Computed values

Task: estimate the r2SCAN meta-GGA result for Mg8InGa5 in I-4.
Answer: absorption of a small sphere in water (400 to 700 nm) 7.2 μm²/μm³ and absorption of a small sphere in water (700 to 1350 nm) 1.7 μm²/μm³